Calculated properties

Within r²SCAN+U, ZnMnF4 (P21/c) is found to have a 46 component of the elastic stiffness tensor in Voigt notation of -20.7 GPa.